r²SCAN predicts that Hf2TiVO8 (Pmm2) (under an applied pressure of 1.5 GPa) has a density of states within about 0.4 eV of the Fermi level of 0.132 states/eV per atom, a spin polarisation near the Fermi level of 98.91 % and a largest spin moment on one atom of 1.027 μB.
MS1 gives ZrNbMo2Cr4C4 (I4mm) (at 7.5 GPa) a density of states within about 0.4 eV of the Fermi level of 0.573 states/eV per atom.
SCAN predicts that NbRu3O8 (C2/m) (at 20 GPa) has a density of states within about 0.4 eV of the Fermi level of 0.583 states/eV per atom.
LDA predicts that ordered WVS0.5Te3.5 (P3m1) ((0001)-plane biaxial strain: +2%) has a density of states within about 0.4 eV of the Fermi level of 0.420 states/eV per atom, a spin polarisation near the Fermi level of -8.72 % and a largest spin moment on one atom of 0.785 μB.
r²SCAN predicts that TiMo3Si8 (Pm) has a density of states within about 0.4 eV of the Fermi level of 0.322 states/eV per atom.
HSE06 gives LuPd3Au (P1) (P1 configuration, 44% heteroatomic pairs) a density of states within about 0.4 eV of the Fermi level of 0.378 states/eV per atom.
r²SCAN gives PtNiAl2 (P4/mmm) (P4/mmm configuration, 67% heteroatomic pairs) a density of states within about 0.4 eV of the Fermi level of 0.410 states/eV per atom.
v2-sregTM predicts that OsGaO4 (P21/c) (+1% biaxial strain in the (100) plane) has a density of states within about 0.4 eV of the Fermi level of 0.551 states/eV per atom.
r²SCAN gives Ba2MnN3 (P-1) (on the lattice of Ca2MnN3) a density of states within about 0.4 eV of the Fermi level of 0.296 states/eV per atom.
PBEsol predicts that Cr2O (Pbcn) (at the lattice parameters of Cr2N) has a density of states within about 0.4 eV of the Fermi level of 1.105 states/eV per atom, a shear modulus (Hill average) of 84.47 GPa, a Young's modulus (Hill average) of 232.0 GPa, a Poisson's ratio (Hill average) of 0.373, a longitudinal speed of sound in a polycrystal of 7.651 km/s and a transverse speed of sound in a polycrystal of 3.439 km/s.
PBEsol gives MnIr7 (I4/mmm) a density of states within about 0.4 eV of the Fermi level of 0.943 states/eV per atom, a highest zone-centre vibration of the computed cell of 237.9 cm⁻¹ and a largest spin moment on one atom of 2.714 μB.
r²SCAN gives Ba3CoNb2O9 (P-3m1) (+2.25% shear strain between [0001] and [11-20]) (remark: doubtful: the run may have ended in a false, metastable or unconverged electronic or spin state) a density of states within about 0.4 eV of the Fermi level of 0.172 states/eV per atom and a spin polarisation near the Fermi level of -100 %.
r²SCAN gives AsNiO3 (Pnma) (remark: not the ground state) a density of states within about 0.4 eV of the Fermi level of 0.273 states/eV per atom, a spin polarisation near the Fermi level of -4.68 % and a largest spin moment on one atom of 1.587 μB.
PBEsol predicts that Sc6AlGaO (I-4m2) has a density of states within about 0.4 eV of the Fermi level of 0.957 states/eV per atom.
GFN1-xTB (tight binding) predicts that NbSe2 (P63/mmc) has a density of states within about 0.4 eV of the Fermi level of 1.004 states/eV per atom.
mBEEF predicts that ordered Hf0.5Zr0.5Pt6In (I4/mmm) ((110)-plane biaxial strain: +3%) has a density of states within about 0.4 eV of the Fermi level of 0.487 states/eV per atom.
r²SCAN predicts that NiVO4 (P2/c) has a density of states within about 0.4 eV of the Fermi level of 0.304 states/eV per atom, a spin polarisation near the Fermi level of 79.73 % and a largest spin moment on one atom of 0.931 μB.
r²SCAN gives Ba2LuBiO6 (P4/mmm) (P4/mmm order with 33% unlike pairs) a density of states within about 0.4 eV of the Fermi level of 0.159 states/eV per atom and an energy relative to the Fm-3m order of 79.49 meV/atom.
r²SCAN gives W3VN4 (Fmm2) a density of states within about 0.4 eV of the Fermi level of 0.510 states/eV per atom.
r2SCAN+D3(BJ) predicts that NbW3S4Se4 (Imm2) has a density of states within about 0.4 eV of the Fermi level of 0.288 states/eV per atom.
v2-sregTM gives CoIrAl (F-43m) (parallel spins) a density of states within about 0.4 eV of the Fermi level of 0.655 states/eV per atom, a spin polarisation near the Fermi level of -54.08 % and a largest spin moment on one atom of 1.888 μB.
PBEsol gives Ba3W2N6 (I4/mmm) a density of states within about 0.4 eV of the Fermi level of 0.141 states/eV per atom.
r2SCAN+rVV10 predicts that VSi2C3 (Cmc21) (Cmc21 order with 44% unlike pairs) has a density of states within about 0.4 eV of the Fermi level of 0.292 states/eV per atom, a spin polarisation near the Fermi level of 89.80 % and a largest spin moment on one atom of 1.025 μB.
PBEsol gives Ta2Pt9Ni (P4/mmm) a density of states within about 0.4 eV of the Fermi level of 0.759 states/eV per atom, a spin polarisation near the Fermi level of -20.82 %, a shear modulus (Hill average) of 107.9 GPa, a Young's modulus (Hill average) of 286.2 GPa, an elastic constant C11 of 376.1 GPa and an elastic constant C12 of 216.9 GPa.